Simulation summary

crystal; case; method; remark; IR band intensity per simulation cell (electric field along the surface normal) [km/mol]
clean Si(001)-2×1; "band of the antisymmetric deformation of SiH3 bonded to Si (mixed with the scissor of SiH2 bonded to C and Si; 2 modes per cell) at the reacting site after the step Si2H6(g) → Si2H5* + H* (at the two atoms of one dimer (bare Si and bare C)), 2.4 nm² cell"; rev-vdW-DF2; "not checked against measurements; the product may have lower forms"; 45
OH-terminated α-cristobalite SiO2(101) with 4.9 single Si-OH groups per nm²; "band of the bend of OH bonded to Si (the higher in wavenumber of 2 such; one mode per cell) at the reacting site after the step O-HfCl3* + NH3 → O-HfCl2(NH2)* + HCl (earlier: HfCl4 binds at O-H and loses Cl as HCl), cell area 1.6 nm²"; rev-vdW-DF2; "not checked against measurements; the product may have lower forms"; 15